Crystal, Case, Method, Remark, Result
amorphous InGaZnO4 (cooled at 270 K/ps), "Ga atom (bonded to 4 O; 3.08 Å from the defect) at interstitial H (charge -1; as H on metal; nearest metals In at 1.8 Å, Zn at 2.1 Å, In at 2.8 Å, Ga at 3.1 Å and Zn at 3.3 Å)", r2SCAN, such values missed their lab check; a learned potential made the glass; usually not the lowest form at this charge; includes a lasting rearrangement of the glass, ⁷¹Ga NMR quadrupolar coupling parameter C_Q 20.3 MHz; quadrupolar asymmetry 0.32
amorphous Ga2O3, "Ga atom (bonded to 6 O at 1.89 to 2.23 Å), defect-free, quenched sample 2", r²SCAN with semicore states, such values missed their lab check; a learned potential made the glass, ⁷¹Ga NMR quadrupolar coupling parameter C_Q 18.3 MHz
amorphous Ga-Zn mixed oxide with a molar Ga-to-Zn ratio of 2:1, "Ga atom (bonded to 4 O; 3.31 Å from the defect) at interstitial H (charge -1; as H on metal; nearest metals Ga at 1.6 Å, Ga at 2.1 Å, Ga at 2.9 Å, Zn at 3.1 Å and Zn at 3.2 Å)", LAK on r²SCAN geometries, such values missed their lab check; a learned potential made the glass; usually not the lowest form at this charge; includes a lasting rearrangement of the glass, ⁷¹Ga NMR quadrupolar coupling parameter C_Q 16.7 MHz
a-InGaZnO (In:Ga:Zn = 1:3:2), "Ga atom (bonded to 4 O; 2.31 Å from the defect) at an O vacancy holding one H (charge +1; as H on metal; the missing O was bonded to 1 In and 3 Ga; nearest metals Ga at 1.6 Å, Ga at 2.3 Å, In at 2.4 Å, Ga at 2.5 Å and Ga at 3.1 Å)", LAK on r²SCAN geometries, such values missed their lab check; a learned potential made the glass, ⁷¹Ga NMR quadrupolar coupling parameter C_Q 37.6 MHz
a-InGaZnO (In:Ga:Zn = 3:1:1), "Ga atom (bonded to 4 O; 2.69 Å from the defect) at an O vacancy holding two H (charge +2; as one H on metal and a hydroxyl; the missing O was bonded to 2 In and 2 Zn; nearest metals In at 2.0 Å, Zn at 2.2 Å, In at 2.4 Å, Zn at 2.7 Å and Zn at 3.1 Å)", HSE06 on r²SCAN geometries, such values missed their lab check; a learned potential made the glass, ⁷¹Ga NMR quadrupolar coupling parameter C_Q 18.8 MHz